{"compound": "amorphous SiO2 surface with an OH density of 4.1 nm⁻²", "system": "H2O adsorbed on a full inhibitor layer of HCOOH (bound by HCOOH + OH* → CHO2* + H2O; 4.1 per nm²), simulation cell cross-section 1.45 nm²", "method": "transition-state theory on HSE06-D3(BJ)//r2SCAN+rVV10", "remark": "r2SCAN+rVV10 missed its lab check on layers' densities and losses; one patch of a glass that a learned potential made; the reference surface relaxed to a lower form; the slab has a lower form", "Arrhenius activation energy of molecular desorption (250 °C) [eV]": 0.43, "log10 of the rate constant of molecular desorption in s⁻¹ (150 °C)": 9.8, "log10 of the rate constant of molecular desorption in s⁻¹ (250 °C)": 10.8, "log10 of the rate constant of molecular desorption in s⁻¹ (350 °C)": 11.4, "log10 of the rate constant of molecular desorption in s⁻¹ (450 °C)": 11.9}